Task: estimate the HSE06 result for RhRu (space group Pm-3m) (remark: doubtful).
Answer: E_form 0.28 eV/atom

Q: What does r²SCAN give for Ni5SiAs (space group P4/mmm, no. 123)?
A: The calculated band gap is 0.00 eV.